Crystal & Space group & Case & Functional & Remark & Result \\
\hline
a regular Ge-Ge bond near the interface of GeO2 on Ge(001) (model 2) & - & 0.0 Å into the Ge from interface 1, total charge 0, reaction: Ge-Ge + HF → Ge-F + H-Ge & r2SCAN + transition-state theory with a kT/h prefactor & one path at one site in one model; may include a change elsewhere in the stack; not checked against measurements & log10 of the zero-point-corrected forward rate per second (at 125 °C) -8.1; log10 of the zero-point-corrected forward rate per second (at 400 °C) 0.7 \\
In-Ga-Zn oxide (amorphous, 3:1:2 metal atomic ratio) & - & O atom (bonded to 1 In, 1 Ga and 1 Zn; 2.86 Å from the defect) at an O vacancy (charge +2; the missing O was bonded to 1 In, 2 Ga and 1 Zn; nearest metals Zn at 2.2 Å, Ga at 2.3 Å, Ga at 2.4 Å, In at 2.5 Å and Zn at 3.4 Å) & HSE06 on r2SCAN geometries & such values missed their lab check; a learned potential made the glass & quadrupole coupling C_Q of ¹⁷O 5.15 MHz \\
(101)-oriented α-cristobalite SiO2 with a single-silanol surface concentration of 4.9 × 10¹⁴ cm⁻² & - & N atom (in a molecule with no bond to the surface; bonded to 3 C and Al) of intact adsorbed AlH3(NMe3), 0.61 nm⁻² coverage & r2SCAN+rVV10 & - & bond length N-C 1.48 Å; bond length N-Al 1.99 Å; height above the adsorbate-free surface's top heavy atom 2.4 Å \\
w-aluminum nitride & - & H–Sc defect pair (H(i)–Sc(Al)), charge +1, atom: N with 1 H at 1.03 Å, 3 Al at 1.96 to 1.99 Å and 1 Sc at 2.13 Å, 1.0 Å from the defect & PBEsol ΔSCF on r2SCAN geometries & such values missed their lab check & core-level N 1s binding-energy shift (relative to the perfect crystal) 1.99 eV \\
orthorhombic hafnium oxide & No. 29 & Si–Mg defect pair (Si(Hf)–Mg(Hf)), charge -3, spin 1/2, about C1 symmetry, nucleus: O with 1 Si at 1.68 Å and 2 Hf at 2.17 to 2.21 Å, 1.68 Å from the atom with the most spin & r2SCAN on HSE06 geometries & the electron may be partly the host's own; in a test radical the isotropic part was over 25% off the all-electron value & isotropic ¹⁷O hyperfine coupling a -71.2 MHz; axial ¹⁷O hyperfine coupling b (A∥ = a + 2b) -10.8 MHz \\
amorphous In-Ga-O with In:Ga = 1:1 & - & Ga atom (bonded to 5 O; 2.64 Å from the defect) at an O vacancy (charge 0; the missing O was bonded to 2 In and 2 Ga; nearest metals Ga at 1.3 Å, In at 1.9 Å, In at 2.2 Å, Ga at 2.6 Å and Ga at 3.6 Å) & DFT-r2SCAN & not checked against measurements; a learned potential made the glass; with the core hole its sign may differ & initial-state Ga 1s binding-energy shift (relative to its element's mean in the defect-free film) 0.32 eV; initial-state Ga 1s binding-energy shift (relative to the same atom without the defect) 0.17 eV \\
initially bare Ru(0001), then modified (added Cl: 4.0 per nm²) & - & recoil ejection of RuCl from the surface, kick along the outward normal to the group fragment of 1 Ru and 1 Cl as a whole with ligands that it shared with its neighbours, which has 9 Ru-Ru and 2 Cl-Ru bonds to the surface and whose Ru lies 1.95 Å below the highest atom, 0.76 nm² cell at 0 K & r2SCAN molecular dynamics & this method missed its lab check on differences between elements' cohesive energies; the threshold for a recoil of one of its atoms alone could be quite different & threshold recoil energy 9.18 eV; ratio of the threshold recoil energy to the frozen-atom removal energy 1.05 \\
otherwise H-passivated Si(001)-2×1 surface & - & reaction GeH3* + H* → GeH2* + H2(g) (elimination from an adsorbed fragment; the group's H leaves with the other site's H) at the two atoms of one dimer (Ge-GeH3 and Ge-H), periodic surface cell, 2.36 nm² & RPBE//r2SCAN+rVV10 & not checked against measurements; the path ends above the lowest product, and the step's own rise may be far lower; the path's product lies well above the lowest & overall barrier (largest rise from any state to a later one, desorption included) 1.84 eV \\
initially bare Ge(100), with buckled dimers (p(2×2)), then modified (added O: 18.8 per nm²) & - & recoil ejection of GeO from the surface, kick along the outward normal to the group GeO as a whole with ligands that it shared with its neighbours, which has 3 Ge-O and 1 O-Ge bonds to the surface and whose Ge lies 1.11 Å below the highest atom, 1.28 nm² cell at 0 K, one trajectory after a recoil of 18.21 eV, the departing fragment being the kicked atoms with any ligands that hung on them, less any that have broken away & r2SCAN molecular dynamics & - & magnetic moment within the departing fragment's atomic spheres (at 8.5 fs) 0.00 μB; magnetic moment within the departing fragment's atomic spheres (at 17.42 fs) 0.00 μB; magnetic moment within the departing fragment's atomic spheres (at 27.17 fs) 0.00 μB; magnetic moment within the departing fragment's atomic spheres (at 38.78 fs) 0.00 μB; magnetic moment within the departing fragment's atomic spheres (at 52.98 fs) 0.00 μB; magnetic moment within the departing fragment's atomic spheres (at 73.33 fs) 0.14 μB \\
amorphous In-Ga-O with In:Ga = 2:1 & - & O atom (bonded to 3 In and 1 Ga at 1.86 to 2.32 Å), melt-quench model no. 7, without defects & DFT-r2SCAN & such values missed their lab check; a learned potential made the glass & quadrupole coupling C_Q of ¹⁷O 3.15 MHz; field-gradient asymmetry η 0.33 \\
In-Ga-Zn oxide (amorphous, 2:1:3 metal atomic ratio) & - & Zn atom (bonded to 4 O; 3.56 Å from the defect) at an O vacancy holding one H (charge -1; as H on metal; the missing O was bonded to 2 In and 2 Zn; nearest metals In at 1.4 Å, In at 2.3 Å, Zn at 2.4 Å, Zn at 3.1 Å and Zn at 3.1 Å) & HSE06 on r2SCAN geometries & such values missed their lab check; a learned potential made the glass; it may ionize in a larger cell; metals trap two of the electrons, and in HSE06 such forms are almost never as stable as charge +1; the sign means little, as η is near 1 & quadrupole coupling C_Q of ⁶⁷Zn 21.5 MHz \\
FeSi-type RuSi & P213 & interstitial Ag & DFT-HSE06 & the guest may have taken a host atom's site & distance from the Ag atom to its nearest neighbour, Si (charge +1) 2.27 Å \\
(111) face of TiN with a full O adlayer, one-third H-capped, occupying the positions of the missing next N layer & - & surface O atom (bonded to 3 Ti; accepting an H bond from N; 0.1 Å below the adsorbate-free surface's top heavy atom; one of 3 alike) beside reacted Hf(NEtMe)4 (turned into C12H35HfN4 (with H3 from the slab, on O)), 0.62 nm⁻² coverage & r2SCAN on r2SCAN+rVV10 geometries & an idealized termination; other products may be lower & Bader charge of O (ground state) -1.27 e; range of the initial-state O 1s shifts over the like atoms (highest less lowest) 0.09 eV \\
ordered Hf0.5Zr0.5O2 & No. 7 & substitutional W impurity at the Hf site, polar orthorhombic phase, Hf/Zr in alternating (001) planes, q = 0, S = 1, approx. C1 symmetry & r2SCAN on HSE06 geometries & - & net spin on all the Hf atoms 0.03 electrons; net spin on all the O atoms 0.43 electrons; net spin on all the W atoms 1.47 electrons; net spin on all the Zr atoms 0.07 electrons \\
gaseous AlCl2(iPr-amd) & - & name: dichloro(N,N'-diisopropylacetamidinato)aluminium & binary-encounter-Bethe (BEB) theory on Hartree-Fock orbitals with an ωB97M-V threshold & not checked against measurements & total electron-impact ionization cross section at 10 eV 0.256 Å²; total electron-impact ionization cross section at 12 eV 0.679 Å²; total electron-impact ionization cross section at 15 eV 3.20 Å²; total electron-impact ionization cross section at 20 eV 10.1 Å²; total electron-impact ionization cross section at 30 eV 20.5 Å²; total electron-impact ionization cross section at 50 eV 29.5 Å² \\
hexagonal gallium nitride & - & S–Mn defect pair (S(N)–Mn(Ga)), charge +1, spin 2, about Cs symmetry, nucleus: Ga with 4 N at 1.92 to 1.97 Å, 2.87 Å from the atom with the most spin, mean of 2 alike & DFT-HSE06 & the isotropic part lacks core polarization & isotropic ⁶⁹Ga hyperfine coupling a 12.1 MHz; axial ⁶⁹Ga hyperfine coupling b (A∥ = a + 2b) 1.03 MHz \\
cleavage of the In–N bond by H3PO4 in water for the In(OH)2(H2O)-NHIn(OH)2(H2O) cluster model of InN & - & microsolvated by 3 additional H2O, etchant at 1 M, associative route (new group binds the metal first), not the lowest identified & PBE0-D3(BJ)/SMD//B3LYP-D4 & this method missed its lab check; the metal has fewer neighbors than in many solids, so may react far more easily than its film; the metal may hold too few waters; ωB97M-V's barriers on metals are below measured ones; forms with a further bridge, which can be much lower, were left out & Gibbs energy barrier at 25 °C (largest rise from the reactants or any minimum reached first) 72.6 kJ/mol \\
gaseous Sb(SiMe3)Cl2⁻ & - & doublet, anion of: dichloro(trimethylsilyl)antimony & ωB97X-D3(BJ) & - & Sb-Si distance 2.546 Å; shortest Sb-Cl distance (center to ligand) 2.598 Å; longest Sb-Cl distance (center to ligand) 2.639 Å; Cl-Sb-Cl angle 171 degrees; smallest Cl-Sb-Si angle 81 degrees; largest Cl-Sb-Si angle 90 degrees \\
hydroxylated wurtzite ZnO(10-10) with 3.0 terminal OH, 3.0 bridging OH and 3.0 H2O per nm² & - & surface O atom (bonded to H and Zn, and to Zr of the adsorbate; donating an H bond to O; level with the adsorbate-free surface's top heavy atom; one of 2 alike) beside the adsorbed product of the step O-H* + ZrCl4 → O-ZrCl3* + HCl, 0.75 nm⁻² coverage & HSE06 ΔSCF on r2SCAN+rVV10 geometries & its lab check passed, but had no case like this; the product may have lower forms & core-level O 1s binding energy (from the vacuum level of the adsorbate-free surface, calibrated to one measured line) 535.97 eV; core-level O 1s binding-energy shift (relative to the substrate's own line) 1.02 eV \\
In-Ga-Zn oxide (amorphous, 1:2:1 metal atomic ratio) & - & O atom (bonded to 1 In, 1 Ga and 1 Zn; 2.76 Å from the defect) at interstitial H (charge -1; as H on metal; nearest metals Zn at 1.6 Å, Ga at 1.9 Å, Ga at 3.0 Å, Ga at 3.1 Å and Ga at 3.2 Å) & DFT-r2SCAN & such values missed their lab check; a learned potential made the glass; usually not the lowest form at this charge & quadrupole coupling C_Q of ¹⁷O 5.48 MHz; field-gradient asymmetry η 0.24 \\
amorphous In-Ga-O with In:Ga = 3:1 & - & O atom (bonded to 3 In at 2.01 to 2.05 Å), melt-quench model no. 5, without defects & DFT-r2SCAN & such values missed their lab check; a learned potential made the glass & quadrupole coupling C_Q of ¹⁷O 5.00 MHz; field-gradient asymmetry η 0.36 \\
Ga–N bond cleavage in GaCl2(H2O)-NHGa(OH)2(H2O) (a cluster model of GaN) by HF2⁻ in aqueous solution & - & microsolvated by 3 additional H2O, etchant at 1 M, associative route (new group binds the metal first), not the lowest identified & LC-ωPBE-D3(BJ)/SMD//B3LYP-D4 & this method missed its lab check; the metal has fewer neighbors than in many solids, so may react far more easily than its film; the metal may hold too few waters; ωB97M-V's barriers on metals are below measured ones; forms with a further bridge, which can be much lower, were left out & Gibbs energy barrier at 25 °C (largest rise from the reactants or any minimum reached first) 58.5 kJ/mol \\
aqueous reaction step H3PO4 + Zr(OH)3(OZrF(OH)2) → ZrF(OH)2(OP(O)(OH)2) + Zr(OH)4 & - & undissociated species, c = 1 mol/L, pure H2O as implicit solvent only & PBE0-D3(BJ)/SMD//B3LYP-D4 & checked against only a few measurements & Gibbs energy of reaction at 25 °C -11.9 kJ/mol \\
initially clean Cu(111) with 4.6 F atoms added per nm² & - & recoil ejection of Cu from the surface, Cu launched straight out along the surface normal, E_recoil = 5.57 eV, 9×Cu-Cu + 1×Cu-F bonds, 1.45 Å under the highest atom, A = 0.66 nm², T = 0 K, one run & r2SCAN molecular dynamics & may be off, as the trajectory didn't conserve energy well & magnetic moment within the Cu's atomic spheres (at 126.94 fs) 0.23 μB; magnetic moment within the Cu's atomic spheres (at 162.9 fs) 0.29 μB \\
bare Re(0001) & - & ordered monolayer of the phosphonic acid C10H6F17O3P (R-PO(OH)2 → RPO3H* + ½ H2, R = 1H,1H,2H,2H-perfluorodecyl), 3.05 molecules per nm², 1 per cell & BEEF-vdW on rev-vdW-DF2 geometries & not checked against measurements & reaction energy per molecule (from the uncoated surface and the gas, negative if favourable) -2.41 eV; work function of the uncoated surface 5.23 eV \\
cubic magnesium oxide & No. 225 & H–Li defect pair (H(i)–Li(Mg)), charge -1, spin 1/2, about C3v symmetry, nucleus: Li with 1 H at 1.69 Å and 3 O at 2.00 Å, part of the defect, 1.69 Å from the atom with the most spin & r2SCAN on HSE06 geometries & this charge is never the stable one & isotropic ⁷Li hyperfine coupling a 13.6 MHz; axial ⁷Li hyperfine coupling b (A∥ = a + 2b) 4.14 MHz; quadrupole coupling eQVzz/h of ⁷Li -0.04 MHz; net spin on the atom (in its Voronoi cell) 0.012 electrons \\
interfacial N dangling bond backed by two Al and one Ga, with F added, in SiO2 on the polar faces of Al0.25Ga0.75N & - & d = 1.0 Å into Al0.25Ga0.75N, interface 2: N-polar Al0.25Ga0.75N(000-1)/SiO2 & DFT-r2SCAN & one site in one model; the site was built around H, so may be tight; a lower structure may be missing; the passivant doesn't stay bonded at the defect; the defect moves or rebonds away from this site; not checked against measurements & binding energy (positive if bound) relative to a free F atom (charge -1 before and after) 2.13 eV; binding energy (positive if bound) relative to a free F atom (Fermi level at mid-gap of Al0.25Ga0.75N) 2.13 eV; binding energy (positive if bound) relative to a free F atom (Fermi level at the CBM of Al0.25Ga0.75N) 3.26 eV \\
reaction Ta(CH3)3Cl* → Ta(CH3)2Cl* + CH3* on Al-terminated Al3Ta(110) precovered with 2.9 C2H5 per nm² & - & cell cross-section 1.4 nm^2 & RPBE//rev-vdW-DF2 & the saddle has no imaginary mode on a rigid slab & activation barrier from the adsorbed reactant 0.87 eV; reverse activation barrier from the separately adsorbed products 1.05 eV \\
C GB diffusion in bcc Mo (along the Σ3(111)[1-10] STGB) & - & - & RPBE & the same calculation in r2SCAN missed its lab check & segregation energy from its most stable site in bulk Mo (negative if bound) -2.22 eV \\
In-Ga-Zn oxide (amorphous, 1:4:1 metal atomic ratio) & - & O atom (of a hydroxyl; neighbours In at 2.11 Å (which has 5 O), In at 2.17 Å (5 O); H at 0.974 Å; 0.97 Å from the defect) at interstitial H (charge -1; as a hydroxyl; nearest metals Ga at 2.5 Å, In at 2.7 Å, In at 2.8 Å, In at 3.2 Å and Ga at 3.2 Å) & DFT-r2SCAN & not checked against measurements; a learned potential made the glass; metals trap two of the electrons, and in HSE06 such forms are almost never as stable as charge +1; without the cell's charged background, about 0.2 eV higher per unit of positive charge; with the core hole its sign may differ & initial-state O 1s binding-energy shift (relative to its element's mean in the defect-free film) 0.21 eV; initial-state O 1s binding-energy shift (relative to the same atom without the defect) 0.01 eV \\
In-Ga-Zn oxide (amorphous, 1:1:2 metal atomic ratio) & - & Zn atom (neighbours O at 1.86, 1.86 and 1.87 Å; nearest metal Zn at 2.93 Å; 2.38 Å from the defect) at an O vacancy (charge +2; the missing O was bonded to 1 Ga and 2 Zn; nearest metals Zn at 2.4 Å, Zn at 2.5 Å, Ga at 3.0 Å, Zn at 3.1 Å and Ga at 3.3 Å) & HSE06 ΔSCF on r2SCAN geometries & not checked against measurements; a learned potential made the glass; without the cell's charged background, about 0.2 eV higher per unit of positive charge & core-level Zn 2p binding-energy shift (relative to its element's mean in the defect-free film) 0.66 eV \\
amorphous Ga2O3 (a-Ga2O3) & - & O atom (of a hydroxyl; neighbours Ga at 1.98 Å (which has 5 O), Ga at 2.01 Å (5 O); H at 0.970 Å; 0.97 Å from the defect) at interstitial H (charge -1; as a hydroxyl; nearest metals Ga at 2.4 Å, Ga at 2.5 Å, Ga at 2.8 Å, Ga at 3.0 Å and Ga at 3.0 Å) & DFT-r2SCAN & not checked against measurements; a learned potential made the glass; metals trap two of the electrons; includes a lasting rearrangement of the glass; without the cell's charged background, about 0.2 eV higher per unit of positive charge; with the core hole its sign may differ & initial-state O 1s binding-energy shift (relative to its element's mean in the defect-free film) -0.05 eV; initial-state O 1s binding-energy shift (relative to the same atom without the defect) -0.39 eV \\